Q: What does vdW-DF-cx give for rhombohedral BaTiO$_{3}$ (under biaxial strain of +2.4% in the (0001) plane)?
A: The directionally averaged hole effective mass (harmonic mean) is 1.326 mₑ, the strain energy is 14.81 meV/atom and the average in-plane stress (σ$_{xx}$ + σ$_{yy}$)/2 (tensile > 0) is 7.240 GPa.